First-principles data

Chlorine incorporated on the sulfur sublattice in antifluorite Li₂S (doped with 12.5% chlorine) was studied in DFT-PBEsol (remark: doubtful), where its total spin magnetic moment of the cell equals 0.250 μ_B and its largest atomic spin magnetic moment equals 0.002 μ_B.
Bismuth incorporated on the tellurium sublattice (site 3 of 4) in WMoTe₄ [#164] (1 in every 24 substituted) was studied in rVV10 (remark: doubtful), where its total spin magnetic moment of the cell equals 0.341 μ_B and its largest atomic spin magnetic moment equals 0.049 μ_B.